cubic MgHf₃N₄ (Pm3̄m) / r2SCAN / density of electronic states g(E) within roughly 0.4 eV on either side of the Fermi level: 0.165 states/eV per atom
trigonal YGaGe (P3m1), neutral missing Ge atom (v_Ge), 24-atom host supercell / PBEsol / density of electronic states g(E) within roughly 0.4 eV on either side of the Fermi level: 0.346 states/eV per atom
hexagonal Nb₄AlC₂P (P6̄m2), Hg incorporated on the Al sublattice (Hg_Al), substitution level 1/4 / r2SCAN+D3(BJ)-ATM / density of electronic states g(E) within roughly 0.4 eV on either side of the Fermi level: 0.373 states/eV per atom
hexagonal Ti₄SnSiN₂ (P6̄m2), As incorporated on the N sublattice (As_N), substitution level 1/8 / r2SCAN+SOC / density of electronic states g(E) within roughly 0.4 eV on either side of the Fermi level: 0.589 states/eV per atom
CuO (P42/mmc), Te substituting for Cu, 1 in 16 / PBEsol / density of electronic states g(E) within roughly 0.4 eV on either side of the Fermi level: 0.595 states/eV per atom
triclinic Re₄Al₁₁ (P1̄), neutral missing Al atom (v_Al) (site 4 of 6), 30-atom host supercell / PBEsol / density of electronic states g(E) within roughly 0.4 eV on either side of the Fermi level: 0.389 states/eV per atom
tetragonal Mg₅Si₃ (I4/mcm) / AM05 / density of electronic states g(E) within roughly 0.4 eV on either side of the Fermi level: 0.350 states/eV per atom
tetragonal Rh₅GaS₈ (I4̄m2) / PBEsol / density of electronic states g(E) within roughly 0.4 eV on either side of the Fermi level: 0.605 states/eV per atom
tetragonal MnRh₄AuGa₂ (P4/mmm) / r2SCAN / density of electronic states g(E) within roughly 0.4 eV on either side of the Fermi level: 0.759 states/eV per atom / spin polarization near the Fermi level: 27.17 % / maximum local spin moment: 3.445 μ_B
orthorhombic MoCu₄Ni₃ (Pmm2) / vdW-DF2 / density of electronic states g(E) within roughly 0.4 eV on either side of the Fermi level: 1.032 states/eV per atom
hexagonal Sc₂Ru₁₂P₇ (P6̄), S incorporated on the P sublattice (S_P) (7-fold site), substitution level 1/14 / PBEsol / density of electronic states g(E) within roughly 0.4 eV on either side of the Fermi level: 0.486 states/eV per atom
rhombohedral As₈Se₃ (R3̄m) / rev-vdW-DF2 / density of electronic states g(E) within roughly 0.4 eV on either side of the Fermi level: 0.115 states/eV per atom
TiRhPdCu (Pmmm), Ta substituting for Ti, 1 in 8 / PBEsol / density of electronic states g(E) within roughly 0.4 eV on either side of the Fermi level: 0.533 states/eV per atom
orthorhombic Cu₂CrSiSe₄ (Fmm2) / r2SCAN / density of electronic states g(E) within roughly 0.4 eV on either side of the Fermi level: 0.232 states/eV per atom / spin polarization near the Fermi level: 92.85 %
orthorhombic In₄GaAlSb₆ (Pmm2), Mg incorporated on the In sublattice (Mg_In) (site 2 of 4), substitution level 1/8 / LDA (remark: doubtful) / density of electronic states g(E) within roughly 0.4 eV on either side of the Fermi level: 0.428 states/eV per atom
orthorhombic Ti₃NTe (Cmcm), neutral antisite Te on the Ti sublattice (Te_Ti) (site 1 of 2), 30-atom host supercell / PBEsol / density of electronic states g(E) within roughly 0.4 eV on either side of the Fermi level: 0.665 states/eV per atom
triclinic Y₈GaAl₂ (P1̄), neutral interstitial Al (Alᵢ), 33-atom host supercell / rev-vdW-DF2 / density of electronic states g(E) within roughly 0.4 eV on either side of the Fermi level: 1.031 states/eV per atom
hexagonal IrZn₁₅ (P6̄m2), Ag incorporated on the Zn sublattice (Ag_Zn) (site 1 of 5), substitution level 1/45 / r2SCAN / density of electronic states g(E) within roughly 0.4 eV on either side of the Fermi level: 0.226 states/eV per atom
tetragonal Nb₃MoNi₂Cu₂ (P4mm) / r2SCAN / density of electronic states g(E) within roughly 0.4 eV on either side of the Fermi level: 0.903 states/eV per atom
hexagonal CaZr₃N₄ (P6₃/mmc), Hf incorporated on the Zr sublattice (Hf_Zr) (site 2 of 2), substitution level 1/18 / LDA / density of electronic states g(E) within roughly 0.4 eV on either side of the Fermi level: 0.250 states/eV per atom
orthorhombic Sr₅BiAs₂ (Fmmm), Sb incorporated on the As sublattice (Sb_As), substitution level 1/8 / r2SCAN / density of electronic states g(E) within roughly 0.4 eV on either side of the Fermi level: 0.291 states/eV per atom
tetragonal YTe₂ (P4/nmm), neutral N interstitial defect (Nᵢ), 24-atom host supercell / SOGGA (remark: doubtful) / density of electronic states g(E) within roughly 0.4 eV on either side of the Fermi level: 0.408 states/eV per atom
orthorhombic ScPt₂ (Fddd), Zn incorporated on the Pt sublattice (Zn_Pt) (next to 6 Pt and 6 Sc), substitution level 1/16 / HSE06 / density of electronic states g(E) within roughly 0.4 eV on either side of the Fermi level: 0.201 states/eV per atom
cubic MnNi₃Se₄ (P4̄3m) / HSE06 / density of electronic states g(E) within roughly 0.4 eV on either side of the Fermi level: 0.453 states/eV per atom